r2SCAN shifted to the HSE06 gap gives K2CeCdO4 (P2/m) a refractive index at long wavelengths of 1.91, an electronic permittivity of 3.63, a refractive index at 589 nm of 1.95, a birefringence at long wavelengths of 0.142, a birefringence at 589 nm of 0.162 and a Abbe number of 26.
r2SCAN+rVV10 predicts that K2PmSmS4 (P2/m) has a hole mass (along b) of 0.65 m_e, a hole mass (along a) of 0.66 m_e and a hole mass (normal to the ab plane) of 3.3 m_e.
r2SCAN predicts that Bi₄V₂O₁₁ (Cm) has a hydrostatic bulk modulus of 49.1 GPa.
r2SCAN predicts that CaYRhGa (Amm2) has an electrons per atom (filled shells, Ga 4p) of 2.6 and a band centre from the Fermi level (filled shells, Ga 4p) of -2.09 eV.
r2SCAN+rVV10 predicts that La₂Ni₂I (P-6m2) has a permittivity at 633 nm (ε1) of 2.4 and a permittivity at 633 nm (ε2) of 11.
r2SCAN predicts that Nb₃Ru₄Ga (R-3m) has a field gradient Vzz (Ga) of -0.43 ×10²¹ V/m², a field gradient's asymmetry (Ga) of 0.00, a quadrupole coupling size (Ga) of 1.79 MHz and a highest NQR line (Ga) of 0.897 MHz.
HSE06 predicts that KSr₂TiCl₈ (P2/m) has a sizes of the largest moments within atomic spheres (Ti) of 0.83 μB.
r2SCAN gives Ce₂Re₃Si₅ (P4/mnc) a states at the Fermi level per eV per atom of its element (Ce 5d) of 0.34, a states at the Fermi level per eV per atom of its element (Ce 4f) of 1.81, a states at the Fermi level per eV per atom of its element (Re 5d) of 0.64 and a states at the Fermi level per eV per atom of its element (Si 3p) of 0.12.
r2SCAN gives Ba₂Ag₁₂In₇ (P-6) a mean Bader basin volume (Ba) of 27.6 Å³, a mean Bader basin volume (Ag) of 21.4 Å³ and a mean Bader basin volume (In) of 22.8 Å³.
HSE06 gives FrYbS₂ (R-3m) a calculated least direct gap of 2.38 eV.
r2SCAN gives MgRh₃In₃ (R-3m) a states at the Fermi level of 0.40 per eV per atom.
r2SCAN predicts that K₄Zr₅O₁₂ (P-3m1) has an electrons per atom (filled shells, K 3p) of 6.0, a band centre from the valence band top (filled shells, K 3p) of -11.90 eV, an electrons per atom (filled shells, Zr 4d) of 1.8, a band centre from the valence band top (filled shells, Zr 4d) of -2.95 eV, an electrons per atom (filled shells, O 2p) of 5.0 and a band centre from the valence band top (filled shells, O 2p) of -2.03 eV.